Relaxed structures from a DFT study of Ge on Al's site next to Y on Al's site in Al2O3 (R-3c)

They can include metastable forms and reference structures, such as a clean host or a free molecule. Learned potentials proposed many of the starting structures, and made any amorphous part.

A periodic cell (Al150GeO228Y, charge -1), relaxed in r2SCAN:
380
Lattice="4.7594 8.2436 12.996 -4.7594 8.2436 -12.996 -11.8986 6.8697 8.664" pbc="T T T"
Al -4.758 8.247 -11.072
Al -7.136 9.617 -10.588
O -4.038 6.99 -9.75
O -4.032 9.509 -9.746
Al -9.514 10.991 -8.901
Al -4.767 8.251 -8.424
O -3.154 5.634 -7.599
O -3.123 8.151 -7.581
O -5.494 9.731 -7.576
O -8.058 10.989 -7.576
O -3.309 10.994 -7.582
O -10.24 12.244 -7.576
Al -7.143 9.62 -6.731
Al -2.43 6.906 -6.258
Al -9.52 10.989 -6.252
Al -4.767 10.992 -6.255
O -4.068 6.776 -5.423
O -6.423 8.363 -5.409
O -8.603 9.621 -5.401
O -3.846 9.623 -5.414
O -6.417 10.883 -5.409
O -8.787 12.472 -5.41
O -4.04 12.472 -5.41
O -10.968 13.736 -5.405
Al -2.407 4.136 -4.579
Al -4.773 8.253 -4.575
Al -11.898 12.365 -4.574
Al -7.143 12.367 -4.569
Al -2.386 12.365 -4.573
Al -4.771 5.502 -4.093
Al -7.147 9.622 -4.081
Al -2.382 9.621 -4.093
Al -14.281 13.741 -4.09
Al -9.521 13.741 -4.091
Al -4.762 13.737 -4.09
O -5.49 6.983 -3.263
O -3.304 8.246 -3.253
O -5.487 9.518 -3.257
O -3.11 11.105 -3.25
O -10.439 12.373 -3.251
O -3.133 5.386 -3.238
O -8.068 8.252 -3.233
O -10.252 9.506 -3.227
O -7.874 11.103 -3.23
O -5.684 12.364 -3.245
O -12.625 13.633 -3.248
O -7.87 13.627 -3.246
O -3.116 13.626 -3.246
O -15.006 15.222 -3.243
O -10.247 15.225 -3.247
Al -7.133 6.882 -2.41
Al -2.389 6.868 -2.404
Al -9.534 10.999 -2.402
Al -4.755 10.993 -2.408
Al -11.9 15.122 -2.411
Al -7.142 15.117 -2.415
Al -2.378 4.112 -1.925
Al -4.739 8.245 -1.94
Al -11.912 12.384 -1.931
Al -7.137 12.37 -1.92
Al -2.373 12.367 -1.925
Al -14.282 16.488 -1.933
O -1.463 2.743 -1.075
O -4.026 4.003 -1.082
O -1.645 5.606 -1.086
O -3.825 6.869 -1.087
O -6.373 8.128 -1.143
O -1.647 8.135 -1.082
O -4.015 9.737 -1.095
O -10.986 11.025 -1.109
O -6.213 11 -1.071
O -1.453 10.992 -1.084
O -13.573 12.273 -1.107
O -8.79 12.268 -1.07
O -4.024 12.262 -1.083
O -1.652 13.847 -1.078
O -11.169 13.858 -1.074
O -6.403 13.859 -1.093
O -13.36 15.119 -1.086
O -8.595 15.13 -1.099
O -3.837 15.115 -1.086
O -11.174 16.378 -1.088
O -8.791 9.731 -1.031
Al -7.084 9.599 -0.255
Al -4.73 5.485 -0.241
Al -2.369 9.616 -0.243
Al -14.288 13.749 -0.248
Al -9.509 13.773 -0.245
Al -4.757 13.752 -0.243
Al 0.003 2.741 0.235
Al -7.081 6.819 0.223
Al -2.361 6.862 0.239
Al -4.718 11.019 0.243
Al 0.004 10.991 0.24
Al -9.523 11.052 0.236
Al -11.907 15.124 0.237
Al -7.122 15.137 0.228
Al -2.373 15.118 0.241
O -7.508 8.353 1.034
O -8.044 13.781 1.039
O -0.922 1.373 1.089
O -3.105 2.632 1.086
O -5.478 4.221 1.085
O -0.722 4.226 1.082
O -3.273 5.477 1.075
O -5.427 6.726 1.07
O -0.722 6.753 1.085
O -3.081 8.352 1.078
O -0.908 9.616 1.083
O -5.568 9.675 1.105
O -10.612 9.943 1.142
O -12.767 10.927 1.052
O -3.075 10.89 1.077
O -10.248 12.523 1.133
O -5.468 12.5 1.075
O -0.722 12.479 1.082
O -3.287 13.745 1.086
O -12.846 13.762 1.074
O -10.247 15.037 1.077
O -5.471 15.019 1.072
O -0.728 15.004 1.086
O -12.637 16.6 1.081
O -7.86 16.61 1.079
O -3.104 16.6 1.085
O -10.449 17.842 1.075
O -7.892 10.893 1.159
Ge -9.459 8.194 1.659
Al -2.366 4.113 1.924
Al -4.712 8.222 1.919
Al 0.007 8.238 1.922
Al -11.99 12.372 1.913
Al -7.102 12.429 1.922
Al -2.363 12.367 1.928
Al -14.283 16.501 1.924
Al -9.511 16.519 1.928
Al -4.752 16.496 1.927
Al -4.742 5.483 2.407
Al 0.003 5.489 2.399
Al -11.997 9.591 2.403
Al -7.002 9.572 2.393
Al -2.362 9.62 2.407
Al 0 13.747 2.405
Al -9.529 13.831 2.382
Al -4.716 13.759 2.41
Al -11.905 17.859 2.407
Al -7.132 17.867 2.408
O 0.918 4.116 3.245
O -3.985 6.959 3.24
O 0.727 6.975 3.244
O -1.449 8.239 3.249
O 0.728 9.503 3.248
O -11.531 11.139 3.236
O -1.643 11.105 3.247
O -3.819 12.364 3.247
O 0.904 12.365 3.245
O -8.439 12.641 3.216
O -13.559 15.244 3.247
O -4.008 15.243 3.249
O -8.782 15.276 3.244
O -13.558 17.754 3.247
O -8.789 17.763 3.245
O -1.647 2.854 3.251
O -3.826 4.114 3.252
O -6.39 5.366 3.251
O -1.638 5.374 3.252
O -6.122 8.198 3.256
O -8.517 9.221 3.292
O -3.994 9.504 3.261
O -6.395 11.121 3.258
O -13.469 12.447 3.276
O -11.178 13.635 3.253
O -1.646 13.633 3.252
O -6.315 13.678 3.266
O -10.981 16.492 3.251
O -6.207 16.498 3.25
O -1.457 16.492 3.253
O -4.023 17.755 3.253
O -11.184 19.327 3.265
O -8.794 6.801 3.354
O -11.048 8.306 3.351
Y -9.527 10.949 3.732
Al 0 2.748 4.091
Al -7.123 6.847 4.096
Al -2.363 6.858 4.09
Al -4.742 10.986 4.095
Al -0.011 10.981 4.091
Al -11.904 15.122 4.091
Al -7.125 15.125 4.089
Al -2.373 15.12 4.097
Al -9.526 19.229 4.095
Al -9.5 8.149 4.546
Al -2.379 4.116 4.574
Al -4.741 8.229 4.574
Al -0.007 8.241 4.57
Al -11.964 12.389 4.601
Al -7.091 12.404 4.602
Al -2.382 12.371 4.576
Al -9.515 16.491 4.577
Al -4.753 16.493 4.578
Al -11.905 20.606 4.574
O -0.734 4.006 5.419
O -3.101 5.598 5.42
O 1.627 5.592 5.41
O -10.46 6.836 5.436
O -5.658 6.852 5.419
O -0.922 6.865 5.415
O -7.844 8.086 5.448
O -3.101 8.123 5.42
O 1.632 8.126 5.413
O -5.474 9.724 5.414
O -0.744 9.724 5.41
O -12.855 10.987 5.433
O -3.294 10.994 5.419
O 1.423 10.985 5.408
O -5.458 12.265 5.428
O -0.743 12.257 5.417
O -12.648 13.875 5.424
O -7.854 13.876 5.429
O -3.109 13.859 5.417
O -10.442 15.12 5.416
O -5.67 15.129 5.43
O -0.933 15.123 5.416
O -12.63 16.384 5.414
O -7.862 16.386 5.418
O -3.11 16.383 5.424
O -10.245 17.967 5.421
O -5.484 17.971 5.424
O -12.825 19.234 5.421
O -8.058 19.224 5.426
O -10.248 20.486 5.42
O -7.842 5.567 5.458
O -10.233 9.644 5.477
O -7.991 11.036 5.47
O -10.317 12.29 5.461
Al -4.754 5.487 6.258
Al -0.008 5.49 6.258
Al -11.892 9.598 6.255
Al -7.134 9.611 6.25
Al -2.385 9.613 6.257
Al -9.527 13.737 6.257
Al -0.022 13.745 6.256
Al -4.753 13.751 6.268
Al -11.897 17.862 6.256
Al -7.135 17.86 6.265
Al -7.135 6.861 6.744
Al -2.382 6.867 6.739
Al 2.371 6.856 6.739
Al -9.517 10.983 6.683
Al -4.757 10.995 6.745
Al -0.016 10.993 6.739
Al -11.899 15.117 6.743
Al -7.14 15.119 6.744
Al -2.388 15.122 6.745
Al -9.515 19.23 6.743
O -1.462 5.494 7.584
O -8.791 6.748 7.591
O -4.026 6.754 7.586
O 0.721 6.751 7.581
O -11.183 8.334 7.605
O -6.399 8.348 7.586
O -1.656 8.351 7.581
O -8.585 9.617 7.583
O -3.836 9.617 7.58
O 0.889 9.606 7.577
O -11.169 10.867 7.58
O -6.391 10.876 7.597
O -1.658 10.88 7.583
O -8.798 12.479 7.575
O -4.027 12.483 7.588
O 0.704 12.484 7.578
O -6.215 13.744 7.585
O -1.475 13.743 7.581
O -10.984 13.755 7.598
O -8.792 15.009 7.582
O -4.031 15.008 7.595
O -11.169 16.6 7.582
O -6.41 16.6 7.595
O -8.596 17.858 7.59
O -11.168 19.121 7.582
O -6.407 19.122 7.589
O -8.793 20.711 7.592
O -10.979 21.972 7.59
Al -9.516 8.246 8.41
Al -4.757 8.243 8.419
Al -0.011 8.236 8.421
Al -11.888 12.354 8.412
Al -7.147 12.362 8.407
Al -2.385 12.367 8.425
Al -9.519 16.484 8.425
Al -4.763 16.49 8.444
Al -11.897 20.605 8.423
Al -7.138 9.617 8.896
Al -2.382 9.62 8.904
Al 2.361 9.619 8.91
Al -9.523 13.736 8.897
Al -4.765 13.74 8.916
Al -7.141 17.86 8.916
O -0.734 6.979 9.744
O -8.06 8.245 9.744
O -3.301 8.246 9.741
O 1.445 8.24 9.748
O -10.247 9.502 9.746
O -5.486 9.502 9.747
O -0.737 9.505 9.749
O -7.872 11.099 9.742
O -3.113 11.103 9.746
O 1.628 11.102 9.747
O -10.441 12.361 9.744
O -5.684 12.359 9.737
O -0.931 12.368 9.746
O -7.878 13.624 9.731
O -10.243 15.225 9.75
O -10.247 17.75 9.744
O -7.87 19.35 9.743
O -10.444 20.609 9.748
O -3.113 13.635 9.759
O -5.489 15.229 9.763
O -8.056 16.484 9.759
Al 2.374 6.869 10.589
Al -9.522 10.986 10.581
Al -4.766 10.992 10.584
Al -0.008 10.993 10.588
Al -7.143 15.095 10.59
Al -9.518 19.236 10.582
Al -4.764 8.25 11.063
Al 0.001 8.247 11.068
Al -7.151 12.348 11.052
Al -2.384 12.366 11.071
Al -9.519 16.488 11.072
Al -4.766 16.487 11.113
O -1.648 8.139 11.908
O 3.104 8.124 11.922
O -8.795 9.725 11.91
O -4.026 9.723 11.912
O 0.729 9.726 11.915
O -6.223 10.976 11.896
O -1.456 10.993 11.909
O -8.8 12.244 11.905
O -4.033 12.24 11.907
O -6.432 13.825 11.859
O -1.633 13.842 11.91
O -8.608 15.107 11.916
O -3.839 15.111 11.947
O -8.807 17.978 11.899
O -6.409 16.39 11.971
Al -7.146 9.619 12.75
Al -2.371 9.624 12.755
Al 2.382 9.615 12.756
Al -9.535 13.722 12.753
Al -4.795 13.691 12.757
Al -7.172 17.927 12.774
Al -9.525 10.987 13.232
Al -4.751 10.951 13.234
Al 0.007 10.988 13.239
Al -7.187 15.086 13.232
Al -9.589 19.254 13.221
O -0.911 9.618 14.077
O -7.879 10.87 14.075
O -3.091 10.872 14.072
O -5.481 12.346 14.102
O -8.113 13.707 14.071
O -3.299 13.726 14.077
O -5.659 14.673 14.057
O -7.888 16.599 14.09
Al -7.143 12.354 14.913
Al -2.376 12.363 14.925
Al -9.559 16.476 14.923
Al -4.784 13.681 15.418
O -1.639 11.094 16.25
O -3.827 12.325 16.249
O -8.615 12.352 16.243
O -8.81 15.215 16.246
O -8.869 17.736 16.244
O -6.442 13.597 16.266
Al -7.157 15.116 17.097
Al -2.379 12.351 17.576
O -7.885 13.84 18.418
O -7.905 16.362 18.44
Al -4.753 13.725 19.255
Al -7.141 15.102 19.742
